DFT results

La2AlSi (Amm2, orthorhombic) / TPSS / density of states within about 0.2 eV of the Fermi level: 0.960 states/eV per atom / mean Fermi velocity: 2.497 10⁵ m/s
Ni3Sn-type Ti3In / OFR2 / density of states within about 0.2 eV of the Fermi level: 0.928 states/eV per atom
Zn3GaAl (P63mc) / SG4 (remark: doubtful: the k-mesh, or the interpolation on it, may be too coarse) / density of states within about 0.2 eV of the Fermi level: 0.218 states/eV per atom
ZrAg5 (Cmmm, orthorhombic) / r2SCAN+rVV10 / density of states within about 0.2 eV of the Fermi level: 0.657 states/eV per atom
Cd3Ir2Ag (P4/mmm, tetragonal) / DFT (PBEsol) / density of states within about 0.2 eV of the Fermi level: 0.369 states/eV per atom / shear modulus (Hill average): 41.74 GPa / Young's modulus (Hill average): 114.5 GPa / elastic constant C11: 163.8 GPa / elastic constant C12: 145.4 GPa / elastic constant C13: 138.2 GPa
CdIr2Sn2 (P-3m1, trigonal) / SCAN / density of states within about 0.2 eV of the Fermi level: 0.354 states/eV per atom
CaIrPtSi2 (I-4m2, tetragonal) / r2SCAN meta-GGA / density of states within about 0.2 eV of the Fermi level: 0.349 states/eV per atom
FePd2Cu (P4/mmm, tetragonal), +1.5% uniaxial strain along [001], other dimensions held / HSE06 hybrid DFT (remark: doubtful: the cells may be in different spin or electronic states, so their differences needn't come from the stated change) / density of states within about 0.2 eV of the Fermi level: 0.267 states/eV per atom / spin polarisation near the Fermi level: -22.90 % / largest spin moment on one atom: 3.562 μB / uniaxial stress, positive in tension: 2.312 GPa